orthorhombic CrHfP (Pnma) was studied in PBEsol, where its volume equals 14.0 Å³/atom.
Within LDA, cubic Fe₃W (Pm3̄m) (remark: doubtful) is found to have a volume of 11.1 Å³/atom.
InBi2 (P6/mmm) was studied in r²SCAN+rVV10, where its volume equals 30.7 Å³/atom.
rhombohedral BaBi₂Li₄ (R3̄m) was studied in r²SCAN+D3(BJ), where its volume equals 25.4 Å³/atom.